Calculated properties

Q: What does DFT (r2SCAN) give for (101̄0) cleavage through a layer of substitutional Y on Ga sites in GaN [P6₃mc] (wurtzite, 1.51 Y atoms/nm² (1 per 4 primitive surface cells), charge-neutral supercell, cleaved across an interlayer spacing of 1.84 Å, both faces terminated by Ga and N, Y at the relaxed surface after cleavage)?
A: The Bader charge of Y is 2.00 e, the shortest Y-N distance is 2.095 Å and the height of Y above the outermost host atom is 0.41 Å.

Q: What does DFT (PBEsol) give for the band of the symmetric Al-C stretch of CH3 bonded to Al (mixed with the rock of CH3 bonded to Al; one mode per cell) at the reacting site before the step O-H* + O-AlMe2* → (O)2AlMe* + CH4 (earlier: AlMe3 monomer binds at O-H and loses Me as CH4) on amorphous InGaZnO₄ surface with 6.9 OH groups per nm² (cell area 1.2 nm²) (remark: not checked against measurements; one small patch, and a learned potential made the glass; rough, from few k-points)?
A: The infrared intensity (per cell, summed over both in-plane directions) is 71 km/mol.

Q: What does HSE06 on r2SCAN geometries give for an O atom (bonded to 2 Ga and 1 Zn; 2.41 Å from the defect) at an O vacancy holding two H (charge +2; as one H on metal and a hydroxyl; the missing O was bonded to 3 Ga; nearest metals Ga at 1.9 Å, Ga at 2.0 Å, Ga at 2.1 Å, Zn at 3.0 Å and Ga at 3.1 Å) in amorphous gallium zinc oxide with an atomic Ga:Zn ratio of 5:1 (remark: such values missed their lab check; a learned potential made the glass)?
A: The quadrupole coupling C_Q of ¹⁷O is 5.51 MHz.

Task: estimate the r2SCAN+rVV10 result for the reaction O-H* + SiMe(NMe2)3 → O-SiMe(NMe2)2* + HNMe2 (first ligand exchange) on amorphous SiO₂ surface with 4.1 OH groups per square nanometer (1.45 nm² supercell) (remark: one patch of a glass that a learned potential made).
Answer: zero-point correction to the activation barrier (from the adsorbed state) 0.04 eV, zero-point correction to the transition-state energy (relative to the separated reactants) 0.10 eV, zero-point correction to the adsorption energy before reaction 0.07 eV and zero-point correction to the reaction energy (from the separated reactants to the separated products) 0.02 eV